Q: What does HSE06 give for the cadmium–silicon complex (CdGa–SiGa) in alpha-gallium(III) nitride (charge +1, spin 1/2, about C1 symmetry, nucleus: Ga with 4 N at 1.93 to 1.95 Å, 1.95 Å from the atom with the most spin, the lower in isotropic coupling's size of 2 such) (remark: the isotropic part lacks core polarization)?
A: The Fermi contact term for ⁶⁹Ga is -85.0 MHz and the Ga-69 dipolar hyperfine constant A$_{dip}$ (A∥ = A$_{iso}$ + 2A_dip) is 1.26 MHz.